First-principles data

O_i–S_Ge in diamond-cubic germanium [Fd-3m, No. 227] (experimental lattice parameters, charge state +2, Cs symmetry) was studied in RPBE, where its ⟨d(O–Ge)⟩ (defect O, 2 neighbors, 64-site cell, 1 k-point) equals 1.792 Å and its ⟨d(S–Ge)⟩ (defect S, 2 neighbors, 64-site cell, 1 k-point) equals 2.421 Å.